Calculated properties

Within DFT (PBEsol), In2Au3Pd6Sb (Immm, orthorhombic) is found to have a density of states within about 0.4 eV of the Fermi level of 0.408 states/eV per atom.

Within DFT (PBEsol), Ni2Hf2Si3 (P2_1/m, monoclinic) is found to have a density of states within about 0.4 eV of the Fermi level of 0.418 states/eV per atom.

Germanium substituting for lithium (site 2 of 2) in Föppl-structure LiO (1 in 16) was studied in r2SCAN meta-GGA, where its net spin moment of the cell equals 3 μB and its largest spin moment on one atom equals 0.450 μB.

Within DFT (PBEsol), MgLiCl2Br (P2_1/m, monoclinic) is found to have a mean electron mass of 0.36 electron masses.

BiYO3 (R-3, rhombohedral) was studied in MACE-MPA-0 (machine-learned potential), where its volume equals 16 Å³ per atom.

The neutral tellurium self-interstitial in MoTiW2Te8 (P-6m2, hexagonal) (36-atom cell, from the pure elements) was studied in r2SCAN-L (remark: doubtful: it includes the strain energy of another functional's geometry), where its defect formation energy equals 2.1 eV.

Within HSE06 hybrid DFT, the (1 0 0) facet of CoIr3 (Imm2, orthorhombic) (8.1 Å film) (remark: doubtful) is found to have a work function of 4.8 eV.

Within DFT (PBEsol), the (1 0 0) facet of LaBS3 (P2_1/m, monoclinic) (20.1 Å film) is found to have an ionization potential of 5.5 eV.

A (0001) thin film of Ag2Pt3 (about 12 Å thick) was studied in DFT (PBEsol), where its work function equals 6.0 eV.

Within r2SCAN+SOC, cadmium substituting for calcium in Pt3Sc2Ca (P4/mmm, tetragonal) (1 in 4) is found to have a density of states within about 0.4 eV of the Fermi level of 0.458 states/eV per atom.

Tantalum substituting for titanium in V7Ti (R-3m, rhombohedral) (1 in 4) was studied in DFT (PBEsol), where its lattice constant a equals 8.464 Å, its lattice constant c equals 10.37 Å, its mean distance from the doped site to its 14 nearest neighbours equals 2.801 Å and its change in volume per atom equals 0.450 %.

Within DFT-LDA, the (0 0 1) facet of AlMnSi (P4/nmm, tetragonal) (11.4 Å film) (remark: doubtful: it includes the strain energy of another functional's geometry) is found to have a surface energy of 1.9 J/m².

Within HISS, the (0 1 0) facet of Hg2MgS3 (Imm2, orthorhombic) (18.4 Å film) is found to have an ionization potential of 7.0 eV.

Within HSE06 hybrid DFT, the (1 0 0) facet of ordered AlP0.5As0.5 (Pmn2_1, orthorhombic) (3.9 Å film) is found to have a mean distance to the nearest neighbour of 2.318 Å, a distance between the film's outermost nuclei of 2.504 Å and a shortest distance between two atoms of 2.289 Å.

Within r2SCAN-L, Au substituting for Pt in PtCoO2 (R-3m) (1 in 7) (remark: doubtful: it includes the strain energy of another functional's geometry) is found to have a substitution energy of 0.9 eV.

Ruthenium substituting for silicon in InSiTe3 (P-31m, trigonal) (1 in 6) was studied in optPBE-vdW, where its theoretical gap between filled and empty levels equals 0.185 eV.